Calculations on ordered In0.5Al0.5F2 (Pnma, No. 62) with r2SCAN yield a ρ of 4.44 g cm⁻³, a ΔE vs. competing phases of 15 meV/atom and an atomization energy per atom of 4.76 eV atom⁻¹. With r2SCAN, we obtain for ordered Ba0.25Sr0.75MnO3 (R-3m, No. 166) a mean atomic volume of 11 A^3/atom.